Calculated properties

According to WC, Rb₂NaInI₄ (P2/m) ((100)-plane biaxial strain: +1.5%) has a calculated E_gap of 2.72 eV.
At the PBEsol level, PInO₃ (Cmc2₁) shows an ε(0) of 11.9.
According to HSE06, CoNiB2 (Amm2) has a calculated E_gap of 0.00 eV.
At the r2SCAN0 level, Cs4GaI5 (I4) shows a calculated E_gap of 4.88 eV.
According to PBEsol, TaVPt₆ (Cmmm) ((001)-plane biaxial strain: +0.8%) has an average volume per atom of 15.1 Å^3/atom.
According to r2SCAN, KIrSe₂ (R3m) (remark: without LO-TO splitting) has a maximum zone-center phonon frequency (no LO-TO splitting) of 216 cm^-1.
At the HSE06 level, NaRhS₂ (P-3m1) (+2% [11-20] uniaxial strain) shows a calculated E_gap of 2.04 eV.
At the r2SCAN level, MoMnFeAl (P4mm) (+2.4% biaxial strain in the (100) plane) shows a N(E) within ~0.2 eV of E_F of 0.376 states/eV per atom, a mean magnitude of the group velocity on the Fermi surface of 2.805 10⁵ m/s, an energy relative to the unstrained structure of 18.88 meV per atom and a mean in-plane stress σ_∥ (positive = tensile) of 9.953 GPa.